Simulation summary

| compound | space group | theory | result |
|---|---|---|---|
| IrY6Ge2 | P-62m | DFT (r2SCAN) | Curie temperature 111 K; mean field temperature 156 K; Curie Weiss temperature 156 K; magnon bandwidth 254 meV |
| L12 TaCo3 | Pm-3m | DFT (r2SCAN) | Curie temperature 271 K; spin wave stiffness 311 meV Å²; exchange stiffness 4.8 pJ/m |
| Ga2Sc5Si | I4/mcm | DFT (r2SCAN) | Curie temperature 30 K |
| Rh3Co3Ta2 | Pmmm | DFT (r2SCAN) | Curie temperature 333 K |
| MnIrCl6 | C2 | DFT (r2SCAN) | Curie temperature 117 K; spin wave stiffness 170 meV Å²; exchange stiffness 1.5 pJ/m |
| calcium iridate (CaIrO3) | R-3c | DFT (r2SCAN) | Curie temperature 261 K |
| Al3Pd2Eu | P6/mmm | r²SCAN+U | Curie temperature 42 K; mean field temperature 50 K; Curie Weiss temperature 47 K; magnon bandwidth 6.7 meV; spin wave stiffness 31 meV Å²; exchange stiffness 0.82 pJ/m |
| CaEu2B2O6 | C2/m | r²SCAN+U | Curie temperature 8.9 K; mean field temperature 21 K; Curie Weiss temperature 21 K; magnon bandwidth 2.7 meV; spin wave stiffness 2.1 meV Å²; exchange stiffness 0.09 pJ/m |